Computed values

compound & space group & system & functional & remark & result \\
\hline
NiAg2Cu5 & R3m & Li substituting for Cu (site 2 of 5), 20% Li & LDA & - & DOS within ~0.4 eV of E$_F$ 0.456 states/eV per atom; total spin magnetic moment of the cell 0.000 μB; largest on-site spin moment 0.000 μB \\
trigonal Y$_3$Sb$_2$Se & P-3m1, #164 & S substitutional on Se (SSe), 1 in 4 & r2SCAN+SOC & doubtful: it includes the strain energy of another functional's geometry & ΔE$_{sub}$ -0.23 eV \\
Fe3Si & Fm-3m & Cr substituting for Si, 1 in 8 & GGA-PBEsol & doubtful & DOS within ~0.4 eV of E$_F$ 0.927 states/eV per atom; near-E$_F$ spin polarization 19.41 %; total spin magnetic moment of the cell 36.84 μB; largest on-site spin moment 2.528 μB \\
monoclinic Ti$_6$N & C2/m, #12 & W substitutional on Ti (WTi), 1 in 24 & TM & doubtful: it includes the strain energy of another functional's geometry & ΔE$_{sub}$ 0.74 eV \\
tetragonal NbRu$_3$Co$_2$Al$_4$ & P4mm, #99 & - & rMS-RPBEl & - & DOS within ~0.4 eV of E$_F$ 0.566 states/eV per atom \\
tetragonal Au1 Te4 Y5(001) slab & No. 87 & 12.1-Å-thick slab & GGA-PBEsol & - & electron work function 3.27 eV \\
monoclinic iron(II) niobate & C2/m, #12 & (010) face, 5.6 Å film & LDA+U & - & magnetic moment 0.44 μB per atom \\
monoclinic InGa$_5$Se$_5$S & Cm, #8 & 2D sheet, 2 layers & r2SCAN+D3(BJ)-ATM & doubtful & EA 3.68 eV \\
trigonal Ti$_3$TaIn$_2$ & P-3m1, #164 & (11-20) face, 9.3 Å film & HISS & - & electron work function 4.66 eV \\
Sr5MgIn4 & - & (110) film, about 9 Å thick, with Ga for the outermost In & HSE06 & - & electron work function 3.06 eV \\
orthorhombic K$_2$Pd$_3$Te$_4$ & Fmmm, #69 & - & optB86b-vdW & - & theoretical energy gap between occupied and unoccupied states 0.169 eV \\
monoclinic Sn$_5$S$_8$Se$_2$ & C2/m, #12 & - & HSE12+SOC & doubtful & hole eff. mass (directional harmonic avg.) 0.616 m₀ \\
tetragonal TaMo$_7$ & P4/mmm, #123 & neutral Mo-on-Ta antisite defect (MoTa), 32-atom cell & HSE06 & - & DOS within ~0.4 eV of E$_F$ 0.408 states/eV per atom \\
Sc$_2$TaNbGe$_2$ & - & (001) thin film, about 15 Å thick, with Hf for the outermost Sc & GGA-PBEsol & - & electron work function 3.17 eV \\
antiperovskite Cr$_3$PtN & - & Sn substitutional on Pt (SnPt), 14.3% Sn & GGA-PBEsol & doubtful: the cells may be in different spin or electronic states, so their differences needn't come from the stated change & total spin magnetic moment of the cell 2.878 μB \\
orthorhombic YAuSi & Pnma, #62 & (001) face, 3.9 Å film & r²SCAN & - & electron work function 2.73 eV \\
orthorhombic W$_2$VSnS$_8$ & Imm2, #44 & - & r2SCAN+D3(BJ) & - & atomic volume 19.0 Å³/atom \\
trigonal GaAl$_5$As$_4$Sb$_2$ & P3m1, #156 & neutral Sb-site vacancy (VSb) (site 1 of 2), 48-atom cell, from the pure elements & r²SCAN & doubtful & E$_f$ 3.25 eV \\
InGa2AlP4 & Pmm2 & neutral P-on-In antisite, 32-atom cell, from the pure elements & r²SCAN & - & E$_f$ 2.67 eV \\
tetragonal TiCo$_2$Al$_5$ & I4/mmm, #139 & Ru substitutional on Co (RuCo), 1 in 8 & TM & - & DOS within ~0.4 eV of E$_F$ 0.488 states/eV per atom \\
tetragonal B2 Mn2 Y1(100) slab & No. 139 & 5.1-Å-thick slab & LDA & - & DOS within ~0.2 eV of E$_F$ 0.943 states/eV per atom; near-E$_F$ spin polarization -16.43 %; largest on-site spin moment 2.600 μB \\
tetragonal LaPtAs & I4$_1$md, #109 & (110) face, 4.5 Å film & r²SCAN & - & DOS within ~0.2 eV of E$_F$ 0.537 states/eV per atom \\
tetragonal La$_5$Cu$_4$Zn & P4/mmm, #123 & (101) face, 3.5 Å film & GGA-PBEsol & - & electron work function 2.82 eV \\
Ba2SrPd & Immm & (010) surface, 6.1 Å film & SG4 & - & electron work function 2.22 eV \\